Formula; Case; Theory; Remark; Distance covered in the barrier-crossing hop [Å]; net displacement of the most displaced host atom in the barrier-crossing event [Å]; Single-jump Ea from the less stable side (coarser settings) [eV]; Hopping barrier for that one jump from its deeper minimum, using coarser settings [eV]
hydrogenated amorphous Si network (H12Si108) in which 10% of the atoms are H; one HF molecule, one cell's bottleneck, ring atoms: 7 Si, center to nearest atom of undisturbed glass: 1.93 Å, shortest contact: H–Si 1.87 Å; r2SCAN+rVV10; "a learned potential made the glass; for the intact gas, which may also react with the glass"; 5.0; 0.6; 1.14; 2.31
SiO2 in non-crystalline form; one H2O molecule, at the bottleneck of one simulation cell, within a ring of 8 Si and 8 O, centered 2.16 Å from the nearest atom of the unperturbed glass, shortest contact H···O 2.00 Å; r2SCAN+rVV10; a learned potential made the glass; 4.4; 0.3; 0.41; 0.63
non-crystalline silicon oxycarbide containing 9 atom % C but no H (simulation cell Si42C10O64); one Kr atom, at the bottleneck of one simulation cell, within a ring of 7 Si and 7 O, centered 2.28 Å from the nearest atom of the unperturbed glass, shortest contact Kr···O 2.65 Å; r2SCAN+rVV10; the glass is a bond-switching model; 8.4; 0.3; 1.42; 1.91
amorphous sp²-BN; one Xe atom, in one cell's bottleneck window, ringed by 8 boron and 8 nitrogen atoms, centered 2.3 Å from the nearest atom of the unperturbed matrix, closest approach 2.69 Å between xenon and boron; r2SCAN+rVV10; the glass is a bond-switching model; 5.1; 0.6; 1.17; 1.87